PET-OMAD-S (machine-learned potential) gives NiPd₄Pt₃Si₈ (Pm) (at 12 GPa) a cell volume per atom of 14 Å^3/atom.

DFT (PBEsol) predicts that HgTe (P3221) (+2% biaxial strain in the (0001) plane, other dimensions held) has a lowest zone-center optical phonon frequency (negative if imaginary) of 27.81 cm-1.

PET-OMat-S (machine-learned potential) gives Mo3TlN (Pm-3m) a Hill-averaged shear modulus G_H of 103.7 GPa, an isotropic Young's modulus in the Voigt–Reuss–Hill (VRH) scheme of 269.2 GPa, a second-order elastic constant C11 of 404.2 GPa, a second-order elastic constant C12 of 130.9 GPa, a second-order elastic constant C44 of 86.11 GPa and a polycrystalline Poisson's ratio ν (Hill average) of 0.298.

DFT (PBEsol) predicts that Ge₂PbSn (R3m) (+1% uniaxial strain along [0001]) has a N(E) within ~0.2 eV of E_F of 0.139 states/eV per atom.